Relaxed structures from a DFT study of interstitial O near the interface of amorphous Al2O3 on amorphous InGa3Zn2O8

They can include metastable forms and reference structures, such as a clean host or a free molecule. Learned potentials proposed many of the starting structures, and made any amorphous part.

A periodic cell (Al52Ga30In10O159Zn20, charge -1, net moment 1 μB), relaxed in r2SCAN:
271
Lattice="11 0 0 0 11 0 0 0 25.3497" pbc="T T T"
In 2.517 3.867 0.316
O 7.877 9.317 0.255
Ga 8.402 4.088 0.366
O 0.382 9.96 0.356
Zn 7.415 0.212 0.594
Zn 3.66 0.711 0.697
O 5.666 7.154 0.746
Ga 5.546 5.189 0.917
Ga 3.459 7.297 1.004
Ga 9.633 9.15 0.958
O 3.692 5.428 1.127
O 5.834 3.15 1.183
O 8.995 5.629 1.196
O 1.576 7.773 1.233
In 0.049 6.266 1.308
Zn 10.922 2.983 1.573
O 3.032 2.318 1.666
O 8.973 2.931 1.685
O 0.39 1.111 1.763
O 3.352 10.143 1.756
Zn 1.514 9.703 1.95
O 6.274 0.329 2.189
O 9.017 10.578 2.151
O 0.727 4.526 2.379
O 9.918 7.865 2.384
Ga 6.083 2.085 2.614
O 6.013 5.461 2.776
O 3.968 7.814 2.758
Zn 8.39 6.45 2.862
Ga 10.33 0.445 3.119
O 7.279 7.99 3.151
Ga 5.649 7.243 3.277
Ga 2.833 2.036 3.435
Zn 8.723 3.665 3.395
Ga 3.91 9.912 3.472
In 7.325 10.012 3.459
O 0.42 9.905 3.62
O 4.671 2.539 3.852
Zn 4.767 4.562 3.882
O 0.985 6.766 3.915
O 7.277 2.424 3.985
Ga 10.767 8.144 4.002
Ga 1.271 4.841 4.097
O 2.907 0.385 4.152
O 10 1.86 4.307
Zn 2.847 7.156 4.308
O 8.726 5.253 4.381
O 5.464 9.806 4.432
O 1.767 2.962 4.574
O 3.121 5.218 4.684
O 2.987 8.942 5.02
O 8.636 10.664 4.976
O 5.157 7.22 5.126
Zn 1.649 10.389 5.149
Ga 8.318 1.497 5.251
Ga 5.502 2.448 5.552
O 5.896 4.261 5.624
O 10.06 8.014 5.663
O 0.529 4.701 5.839
Zn 10.703 2.918 5.869
Ga 4.654 8.852 5.966
O 6.663 1.169 6.181
In 7.785 4.988 6.27
Zn 4.782 5.861 6.378
O 8.768 2.859 6.521
In 2.449 3.843 6.519
Zn 10.739 6.321 6.602
O 4.053 2.423 6.728
In 9.096 9.55 6.716
O 0.567 10.295 6.688
O 4.529 10.442 7.003
O 7.06 9.146 7.218
O 0.949 2.451 7.44
Ga 6.302 10.803 7.409
O 9.189 5.744 7.517
O 1.344 7.043 7.462
O 6.286 6.022 7.635
O 3.641 5.079 7.737
Zn 1.497 0.584 7.76
O 4.205 8.036 7.773
Ga 0.85 8.733 7.752
O 8.823 0.233 8.097
Ga 4.427 1.905 8.445
In 8.009 2.204 8.481
O 10.116 8.829 8.472
O 6.099 1.15 8.732
Zn 2.875 6.694 8.702
Ga 3.843 9.766 8.669
In 6.158 7.808 8.786
O 3.125 0.728 8.887
Ga 5.407 4.822 8.91
O 2.013 9.511 8.901
O 7.098 3.998 9.02
Ga 0.344 2.733 9.202
Zn 8.761 5.128 9.28
O 9.626 3.217 9.532
O 5.469 9.683 9.632
O 0.225 0.871 9.713
O 4.477 3.284 9.656
O 1.586 3.95 9.812
Ga 9.561 10.938 9.806
O 4.827 6.281 9.95
Ga 9.507 7.893 9.924
O 7.782 7.289 9.957
Zn 1.891 0.03 10.354
O 10.079 6.224 10.375
Zn 6.268 0.222 10.575
O 8.175 1.01 10.564
O 2.115 6.906 10.623
Ga 3.054 3.332 10.809
O 9.767 9.473 10.983
In 0.743 5.375 11.209
O 2.991 9.793 11.296
O 2.413 1.74 11.492
In 9.126 2.603 11.664
Zn 7.799 6.312 11.722
Ga 4.37 6.352 11.748
Ga 2.167 8.296 11.874
O 5.267 0.995 12.042
O 3.456 4.664 12.037
O 10.976 3.515 12.073
O 8.181 4.464 12.088
O 6.027 6.899 12.373
Zn 3.623 0.158 12.523
Ga 0.989 1.547 12.725
O 10.216 1.024 12.777
Ga 9.811 9.121 12.847
O 8.455 7.853 12.921
O 3.452 7.475 12.968
O 0.596 8.347 12.959
O 0.633 5.649 13.294
O 1.887 0.036 13.435
Ga 6.122 1.87 13.376
O 5.933 3.69 13.497
Ga 6.699 8.217 13.518
O 7.967 2.117 13.598
Zn 4.058 4.088 13.761
Al 7.772 4.098 13.776
O 6.517 10.005 13.777
Al 0.117 4.07 13.885
O 1.271 2.723 14.04
Al 0.681 7.09 14.251
O 9.628 10.034 14.441
Ga 9.381 0.962 14.55
O 9.46 4.037 14.565
O 7.459 5.626 14.708
Al 3.714 7.506 14.802
O 4.135 5.687 14.973
O 5.699 7.581 15.047
O 5.414 1.314 15.056
O 3.347 9.337 15.054
Al 1.942 10.47 15.075
O 10.277 7.329 15.237
O 2.059 6.852 15.272
Al 6.426 10.83 15.298
O 3.215 3.39 15.491
Al 5.846 5.689 15.532
Al 8.761 6.461 15.67
Al 1.417 2.503 15.81
O 0.807 4.322 15.769
Al 2.484 5.135 15.808
O 7.999 0.43 15.879
O 10.413 1.95 15.891
Al 9.888 8.981 15.935
O 2.216 0.919 16.029
O 0.653 9.614 15.978
O 8.188 8.16 16.063
Al 4.657 2.58 16.155
O 5.753 3.989 16.207
Al 9.693 3.65 16.388
O 5.725 9.802 16.543
Al 6.487 8.109 16.677
Al 4.027 9.409 16.695
O 9.195 5.319 16.908
O 8.015 2.995 17.048
O 4.057 7.692 16.982
O 6.564 6.245 17.152
Al 8.064 1.295 17.417
Al 6.811 4.255 17.635
O 2.58 5.315 17.554
O 4.304 1.722 17.657
O 1.566 2.582 17.724
Al 1.119 9.627 17.714
O 2.894 10.176 17.689
Al 2.634 0.997 17.952
Al 2.884 6.983 18.093
O 10.205 9.151 18.053
O 10.377 3.52 18.152
O 1.423 7.972 18.23
O 6.661 0.698 18.308
Al 1.258 4.326 18.356
O 6.851 8.465 18.384
O 0.837 0.215 18.476
O 9.386 0.874 18.48
Al 10.941 1.844 18.522
O 0.249 5.747 18.728
O 5.517 3.736 18.812
Al 9.536 5.13 18.824
Al 7.347 6.79 18.885
Al 5.487 1.953 19.04
O 7.697 4.934 19.042
Al 10.818 7.468 18.985
O 9.091 6.963 19.079
Al 6.475 10.055 19.108
Al 9.543 10.31 19.327
O 3.575 6.788 19.692
O 2.852 0.933 19.804
O 4.923 9.5 19.794
O 2.031 4.16 20.013
O 6.021 6.45 20.046
O 7.96 10.088 20.136
O 0.423 1.939 20.231
Al 1.191 0.19 20.384
Al 6.168 4.601 20.366
O 5.379 0.976 20.515
O 7.076 2.892 20.451
O 9.781 4.669 20.63
Al 4.971 7.832 20.597
O 2.221 9.662 20.605
Al 3.862 10.703 20.625
Al 3.081 5.428 20.71
O 0.205 7.489 20.743
O 10.559 10.339 20.732
Al 1.434 2.956 21.216
Al 8.472 3.695 21.328
O 4.493 4.5 21.318
Al 0.087 5.694 21.527
Al 1.837 8.161 21.554
O 6.449 8.293 21.622
Al 6.746 1.577 21.658
O 1.892 6.248 21.745
Al 7.693 9.503 21.818
O 7.272 4.894 21.933
O 3.73 8.058 21.905
O 1.115 0.456 22.216
O 8.539 2.097 22.164
O 2.823 2.451 22.273
O 0.607 4.013 22.338
O 3.959 10.883 22.481
O 6.862 10.929 22.536
Al 10.75 10.258 22.567
Al 4.292 3.356 22.668
O 9.203 9.085 22.697
O 5.801 2.462 22.888
Al 2.572 0.839 23.032
O 10.232 6.027 23.047
O 0.93 8.877 23.061
Al 6.763 5.711 23.388
O 5.148 6.261 23.505
Al 4.326 7.763 23.501
Al 5.383 10.69 23.519
Al 9.444 7.491 23.572
Al 9.024 1.898 23.819
O 10.2 0.568 24.006
Al 0.029 4.344 23.952
O 7.757 7.072 24.004
O 5.5 9.023 24.1
O 9.413 3.627 24.211
O 4.183 3.455 24.432
O 2.989 7.97 24.636
O 2.233 0.585 24.702
Al 5.856 2.528 24.758
O 6.788 4.587 24.848
Al 1.172 8.451 24.814
O 5.237 0.774 24.904
O 7.616 1.801 24.88
O 0.695 2.748 25.048
O 1.032 5.306 25.041
Al 6.718 8.11 25.049
O 10.375 7.816 25.051
Al 0.561 0.835 25.275

A periodic cell (Al52Ga30In10O159Zn20, charge -2), relaxed in r2SCAN:
271
Lattice="11 0 0 0 11 0 0 0 25.3497" pbc="T T T"
Ga 8.351 3.921 0.331
O 7.842 9.338 0.273
O 0.248 9.884 0.309
In 2.571 3.889 0.398
Zn 7.474 0.261 0.734
Zn 3.585 0.686 0.656
Ga 5.567 5.234 0.969
O 5.798 7.205 0.992
Ga 3.284 7.317 1.027
Ga 9.557 9.07 0.965
O 3.706 5.491 1.133
O 5.75 3.179 1.216
In 10.917 6.147 1.218
O 1.433 7.707 1.214
O 8.889 5.455 1.348
O 2.962 2.296 1.676
O 8.977 2.816 1.695
O 3.251 10.141 1.742
O 0.347 0.949 1.8
Zn 10.931 2.848 1.751
Zn 1.406 9.76 1.912
O 6.233 0.336 2.232
O 8.948 10.53 2.178
O 0.738 4.482 2.361
O 9.864 7.79 2.366
Ga 6.03 2.096 2.624
O 3.874 7.837 2.746
O 6 5.44 2.834
Zn 8.324 6.445 2.925
Ga 5.612 7.271 3.118
Ga 10.251 0.36 3.186
Zn 8.659 3.727 3.311
O 7.262 7.979 3.347
Ga 2.806 2.023 3.457
Ga 3.817 9.878 3.456
In 7.259 10.009 3.524
O 0.365 9.831 3.623
O 4.632 2.533 3.875
Zn 4.768 4.569 3.946
O 0.995 6.73 3.944
O 7.254 2.456 3.974
Ga 10.744 8.066 3.978
O 2.838 0.364 4.144
Ga 1.248 4.825 4.099
O 10.01 1.838 4.309
O 8.739 5.229 4.419
Zn 2.861 7.125 4.372
O 5.374 9.82 4.421
O 1.72 2.937 4.58
O 3.092 5.163 4.703
O 2.914 8.944 5.044
O 8.656 10.683 4.953
O 5.019 7.221 5.059
Zn 1.576 10.377 5.139
Ga 8.314 1.528 5.225
Ga 5.498 2.437 5.559
O 5.902 4.245 5.666
O 10.047 7.991 5.65
Zn 10.729 2.883 5.86
O 0.526 4.683 5.856
Ga 4.597 8.857 5.952
O 6.66 1.139 6.134
In 7.809 4.962 6.3
Zn 4.815 5.893 6.373
O 8.779 2.845 6.526
In 2.457 3.849 6.524
Zn 10.743 6.315 6.594
O 4.048 2.414 6.731
In 9.135 9.566 6.701
O 0.511 10.296 6.686
O 4.537 10.44 7.005
O 7.098 9.157 7.201
O 0.976 2.429 7.445
O 1.367 7.042 7.431
Ga 6.312 10.798 7.395
O 9.216 5.733 7.54
O 6.313 6.052 7.616
O 3.675 5.09 7.731
Ga 0.855 8.723 7.732
Zn 1.511 0.549 7.779
O 4.214 8.046 7.79
O 8.864 0.233 8.102
Ga 4.458 1.911 8.445
In 8.053 2.201 8.492
O 10.131 8.807 8.464
O 6.139 1.161 8.706
Zn 2.892 6.696 8.688
Ga 3.863 9.781 8.687
In 6.193 7.828 8.773
O 2.01 9.573 8.836
O 3.169 0.734 8.902
Ga 5.433 4.837 8.887
O 7.127 4.009 8.969
Ga 0.38 2.733 9.205
Zn 8.788 5.119 9.297
O 9.661 3.218 9.542
O 4.518 3.298 9.642
O 5.516 9.706 9.613
O 0.258 0.875 9.72
O 1.625 3.96 9.796
Ga 9.601 10.935 9.806
O 4.88 6.292 9.946
Ga 9.526 7.9 9.929
O 7.8 7.315 9.961
Zn 1.926 0.052 10.367
O 10.065 6.226 10.414
Zn 6.33 0.229 10.561
O 8.224 1.013 10.568
O 2.085 6.93 10.554
Ga 3.096 3.347 10.798
O 9.819 9.478 10.982
In 0.764 5.384 11.186
O 3.05 9.774 11.23
O 2.459 1.75 11.464
In 9.192 2.584 11.695
Zn 7.888 6.315 11.733
Ga 4.494 6.342 11.755
Ga 2.224 8.278 11.836
O 5.331 1.032 12.013
O 3.552 4.668 12.014
O 0.025 3.526 12.063
O 8.207 4.45 12.088
O 6.122 6.912 12.383
Zn 3.721 0.134 12.469
O 10.31 1.027 12.814
Ga 1.084 1.538 12.752
O 3.516 7.455 12.917
O 8.534 7.852 12.916
O 0.664 8.337 12.929
Ga 9.887 9.124 12.852
O 0.72 5.652 13.263
O 2.022 0.036 13.405
Ga 6.193 1.867 13.373
Ga 6.789 8.246 13.535
O 8.037 2.119 13.58
O 5.986 3.679 13.603
O 6.6 10.049 13.728
Zn 4.096 4.104 13.752
Al 7.837 4.083 13.785
Al 0.207 4.078 13.866
O 1.428 2.778 13.995
Al 0.758 7.088 14.232
O 9.709 10.01 14.447
Ga 9.467 0.919 14.603
O 9.549 4.027 14.554
O 7.507 5.592 14.737
Al 3.793 7.498 14.763
O 4.221 5.694 14.969
O 5.781 7.591 15.036
O 3.485 9.305 14.999
O 5.51 1.358 15.065
Al 2.121 10.479 15.055
O 2.141 6.842 15.237
O 10.353 7.247 15.225
Al 6.505 10.853 15.278
O 3.33 3.443 15.499
Al 5.896 5.772 15.586
Al 8.806 6.473 15.656
O 10.599 1.933 15.846
Al 1.555 2.526 15.778
O 0.87 4.328 15.752
Al 2.556 5.159 15.838
O 0.823 9.614 15.847
O 8.062 0.441 15.875
O 2.368 0.96 15.97
O 8.271 8.17 15.979
Al 10.027 8.944 15.952
Al 4.825 2.685 16.147
Al 9.839 3.569 16.357
O 5.87 4.107 16.429
O 5.793 9.778 16.438
Al 6.637 8.195 16.687
Al 4.132 9.337 16.672
O 9.051 5.195 16.896
O 8.164 2.885 16.954
O 4.128 7.626 16.98
O 6.723 6.348 17.142
Al 7.368 4.431 17.358
Al 8.029 1.218 17.507
O 4.384 1.952 17.636
O 2.623 5.304 17.589
Al 1.173 9.594 17.628
O 2.993 10.191 17.567
O 1.649 2.581 17.698
O 10.382 8.944 17.718
Al 2.766 0.995 17.875
O 10.459 3.51 18.144
Al 2.972 6.974 18.149
O 1.568 7.992 18.245
O 6.546 0.566 18.252
O 9.544 0.748 18.286
Al 0.045 1.775 18.397
Al 1.273 4.338 18.393
O 6.864 8.532 18.409
O 1.033 0.185 18.501
O 0.234 5.783 18.683
Al 10.802 7.557 18.823
Al 9.546 5.087 18.932
Al 7.325 6.864 18.904
O 9.071 6.886 19.037
O 7.595 4.807 19.071
Al 5.185 1.604 19.218
Al 6.417 10.066 19.332
O 3.437 0.968 19.626
O 4.806 9.325 19.74
O 3.557 6.74 19.779
Al 9.054 0.224 19.935
O 0.535 1.884 20.143
O 5.862 3.037 20.128
O 1.961 4.179 20.103
O 6.063 6.486 20.101
O 8.119 1.611 20.174
O 7.905 9.932 20.303
Al 1.019 0.135 20.415
Al 6.256 4.756 20.546
O 5.692 0.498 20.612
O 0.198 7.748 20.575
O 2.204 9.789 20.636
O 9.869 4.76 20.655
Al 4.943 7.802 20.692
Al 3.911 10.575 20.674
Al 2.958 5.482 20.85
O 10.375 10.529 20.835
Al 6.847 1.926 21.323
Al 1.272 2.981 21.268
Al 10.956 6.1 21.286
O 4.413 4.724 21.538
Al 1.77 8.207 21.51
O 1.688 6.255 21.799
O 3.597 8.054 21.942
O 6.201 8.481 21.857
O 7.301 4.941 22.046
Al 7.6 9.476 21.967
O 1.064 0.438 22.25
O 2.728 2.462 22.26
Al 9.102 4.244 22.257
O 8.365 2.551 22.396
O 0.206 3.667 22.459
O 3.972 10.909 22.526
Al 4.241 3.334 22.616
Al 10.668 10.226 22.607
O 9.872 6.142 22.664
O 5.745 2.413 22.797
O 9.152 9.062 22.756
O 7.199 0.022 22.938
Al 2.531 0.824 23.038
O 0.863 8.86 23.047
Al 6.673 5.762 23.482
Al 4.3 7.961 23.527
Al 5.456 10.829 23.542
Al 8.462 1.28 23.561
Al 9.318 7.487 23.563
O 5.146 6.481 23.775
O 10.013 0.455 23.948
Al 0.09 3.948 24.144
O 7.685 7.091 24.108
O 9.356 4.15 24.178
O 5.409 9.191 24.287
O 4.126 3.461 24.393
O 2.116 0.556 24.703
Al 5.79 2.608 24.745
O 2.925 8.041 24.674
Al 1.089 8.402 24.788
O 5.174 0.887 24.927
O 6.69 4.554 24.865
O 7.587 1.89 24.978
O 1.041 5.156 25.002
O 10.326 7.676 25.014
Al 6.625 8.154 25.099
O 0.525 2.587 25.173
Al 0.41 0.749 25.256

A periodic cell (Al52Ga30In10O159Zn20), relaxed in r2SCAN:
271
Lattice="11 0 0 0 11 0 0 0 25.3497" pbc="T T T"
O 7.886 9.399 0.254
O 0.327 9.93 0.314
Ga 8.367 3.981 0.359
In 2.552 3.905 0.452
Zn 7.551 0.324 0.661
Zn 3.647 0.67 0.694
O 5.619 7.203 0.755
Ga 5.549 5.237 0.996
Ga 3.474 7.359 1.01
Ga 9.616 9.119 0.951
O 5.81 3.192 1.215
O 3.699 5.479 1.182
O 9.013 5.52 1.195
O 1.554 7.753 1.213
In 0.046 6.222 1.276
O 3.034 2.283 1.679
O 9.013 2.855 1.668
Zn 10.956 2.89 1.743
O 3.324 10.091 1.725
O 0.401 1.014 1.811
Zn 1.473 9.705 1.938
O 9.016 10.578 2.146
O 6.285 0.346 2.161
O 0.847 4.479 2.318
O 9.9 7.823 2.342
Ga 6.053 2.085 2.623
O 6.029 5.502 2.821
Zn 8.356 6.419 2.825
O 3.954 7.819 2.795
O 7.282 8 3.099
Ga 10.309 0.386 3.192
Ga 5.648 7.285 3.34
Zn 8.725 3.641 3.371
Ga 2.844 2.003 3.456
Ga 3.88 9.85 3.452
In 7.312 10.02 3.453
O 0.407 9.844 3.624
O 4.665 2.53 3.868
Zn 4.793 4.564 3.921
O 0.967 6.718 3.861
O 7.286 2.419 3.957
Ga 10.74 8.086 3.977
O 2.892 0.335 4.125
Ga 1.297 4.81 4.084
O 10.01 1.876 4.301
O 8.725 5.235 4.347
Zn 2.811 7.137 4.33
O 5.45 9.763 4.393
O 1.777 2.946 4.569
O 3.128 5.215 4.686
O 8.686 10.671 4.927
O 2.979 8.911 5.04
Ga 8.311 1.498 5.24
O 5.19 7.215 5.166
Zn 1.645 10.356 5.153
Ga 5.49 2.423 5.574
O 5.9 4.235 5.634
O 10.032 7.978 5.632
O 0.529 4.689 5.817
Zn 10.683 2.92 5.898
Ga 4.654 8.847 5.977
O 6.655 1.119 6.131
In 7.789 4.986 6.248
Zn 4.779 5.853 6.399
O 8.748 2.848 6.518
In 2.438 3.834 6.535
Zn 10.747 6.311 6.598
O 4.038 2.406 6.731
In 9.111 9.544 6.692
O 0.553 10.28 6.68
O 4.536 10.439 6.991
O 7.071 9.136 7.182
O 0.944 2.444 7.442
O 1.367 7.031 7.426
Ga 6.312 10.789 7.418
O 9.203 5.707 7.501
O 6.3 5.998 7.633
O 3.637 5.068 7.739
Ga 0.863 8.715 7.741
Zn 1.476 0.565 7.777
O 4.212 8.032 7.776
O 8.825 0.219 8.086
Ga 4.425 1.895 8.448
O 10.121 8.781 8.424
In 8.019 2.203 8.492
O 6.111 1.161 8.706
Zn 2.881 6.685 8.707
Ga 3.847 9.766 8.664
In 6.17 7.801 8.768
O 3.13 0.713 8.887
Ga 5.424 4.811 8.921
O 2.014 9.508 8.887
O 7.11 3.991 9.061
Ga 0.358 2.727 9.216
Zn 8.762 5.121 9.27
O 9.637 3.209 9.53
O 4.486 3.277 9.65
O 5.498 9.698 9.594
O 0.24 0.857 9.696
O 1.603 3.946 9.81
Ga 9.567 10.943 9.798
O 4.83 6.285 9.929
O 7.788 7.282 9.937
Ga 9.511 7.877 9.886
Zn 1.9 0.01 10.362
O 10.068 6.212 10.373
Zn 6.28 0.222 10.566
O 8.183 1.008 10.556
O 2.102 6.908 10.611
Ga 3.068 3.324 10.809
O 9.799 9.458 10.937
In 0.744 5.375 11.199
O 3.013 9.771 11.292
O 2.42 1.731 11.482
In 9.127 2.611 11.665
Zn 7.838 6.303 11.713
Ga 4.412 6.353 11.732
Ga 2.191 8.274 11.888
O 5.264 1.039 12.003
O 3.509 4.66 12.016
O 10.975 3.524 12.055
O 8.161 4.455 12.122
O 6.062 6.886 12.351
Zn 3.641 0.152 12.511
Ga 1.013 1.539 12.728
O 10.239 1.042 12.758
Ga 9.836 9.088 12.784
O 8.477 7.838 12.902
O 3.481 7.437 12.962
O 0.616 8.317 12.973
Ga 6.154 1.879 13.332
O 0.634 5.63 13.286
O 1.898 0.02 13.422
Ga 6.713 8.21 13.499
O 7.991 2.105 13.578
O 5.958 3.677 13.672
Zn 4.087 4.166 13.749
O 6.546 10.016 13.69
Al 7.794 4.109 13.821
Al 0.114 4.057 13.862
O 1.288 2.738 14.026
Al 0.689 7.048 14.265
O 9.68 10.028 14.353
Ga 9.409 0.955 14.525
O 9.481 3.992 14.588
O 7.475 5.61 14.785
Al 3.753 7.478 14.803
O 5.48 1.331 15.011
O 4.21 5.681 15.043
O 5.741 7.609 15.037
O 3.321 9.295 15.026
Al 1.932 10.439 15.063
Al 6.451 10.826 15.223
O 2.09 6.801 15.25
O 10.287 7.265 15.274
O 3.26 3.405 15.449
Al 5.897 5.747 15.674
O 8.046 0.359 15.838
Al 1.424 2.501 15.792
O 0.825 4.303 15.813
Al 2.522 5.119 15.838
Al 8.732 6.462 15.785
Al 9.911 8.976 15.808
O 10.47 1.915 15.893
O 2.186 0.908 15.99
O 0.623 9.624 16.003
Al 4.746 2.637 16.056
O 8.255 8.233 16.061
Al 9.747 3.591 16.403
O 5.707 9.811 16.429
O 5.766 4.057 16.51
Al 6.562 8.235 16.69
Al 4.041 9.377 16.654
O 9.107 5.207 16.956
O 4.07 7.669 16.969
O 8.098 2.819 17.07
O 6.66 6.452 17.157
Al 8.054 1.112 17.435
O 4.315 1.745 17.468
O 2.636 5.293 17.589
O 2.899 10.171 17.613
O 1.603 2.575 17.726
Al 1.135 9.62 17.741
Al 2.667 0.984 17.836
Al 6.997 3.989 17.767
Al 2.933 6.977 18.12
O 6.608 0.505 18.239
O 10.401 3.493 18.197
O 1.481 7.966 18.213
O 10.301 9.157 18.197
Al 1.264 4.337 18.353
O 6.92 8.589 18.416
O 9.424 0.799 18.498
Al 10.979 1.818 18.512
O 0.964 0.23 18.558
O 0.248 5.767 18.649
Al 9.539 5.143 18.847
Al 7.34 6.87 18.846
Al 10.842 7.491 18.94
Al 5.147 1.409 19.003
O 9.094 6.953 19.016
O 5.905 3.072 19.104
O 7.611 4.945 19.102
Al 6.486 10.058 19.354
Al 9.531 10.251 19.4
O 3.438 0.942 19.595
O 3.573 6.808 19.748
O 4.835 9.414 19.712
O 1.998 4.215 20.07
O 6.104 6.569 20.123
O 0.556 1.923 20.218
O 8.019 10.076 20.268
O 6.615 3.119 20.398
Al 1.065 0.185 20.464
O 5.785 0.656 20.531
O 9.868 4.832 20.623
O 2.189 9.778 20.605
Al 6.353 4.917 20.685
O 0.246 7.615 20.682
Al 4.992 7.883 20.671
Al 3.845 10.541 20.664
Al 3.049 5.49 20.777
O 10.509 10.4 20.825
Al 1.363 3.038 21.256
O 4.53 4.627 21.355
Al 0.081 5.962 21.441
Al 1.81 8.199 21.544
Al 6.784 1.67 21.657
O 6.293 8.602 21.729
O 1.844 6.222 21.856
O 3.652 8.168 21.909
Al 7.665 9.598 21.948
O 8.456 2.398 22.062
Al 9.102 4.258 22.133
O 7.409 4.995 22.14
O 1.116 0.478 22.268
O 2.779 2.535 22.282
O 0.3 3.833 22.398
O 3.999 10.974 22.463
Al 10.719 10.262 22.631
Al 4.268 3.444 22.67
O 7.046 0.121 22.752
O 9.928 6.043 22.819
O 9.186 9.122 22.778
O 5.765 2.528 22.864
Al 2.585 0.888 23.051
O 0.914 8.886 23.056
Al 6.721 5.82 23.538
O 5.124 6.381 23.454
Al 4.321 7.902 23.494
Al 5.438 10.788 23.528
Al 9.365 7.516 23.581
Al 8.886 1.849 23.686
O 10.127 0.601 23.976
O 9.367 3.674 24.065
Al 0.15 3.999 24.111
O 7.703 7.168 24.114
O 5.439 9.154 24.213
O 4.148 3.528 24.438
O 2.977 8.004 24.638
O 2.204 0.581 24.708
Al 5.789 2.6 24.773
Al 1.165 8.427 24.799
O 5.191 0.878 24.894
O 7.606 1.947 24.907
O 6.755 4.639 24.905
O 1.024 5.218 24.992
O 10.384 7.741 25.015
O 0.648 2.647 25.147
Al 6.663 8.234 25.122
Al 0.523 0.784 25.3
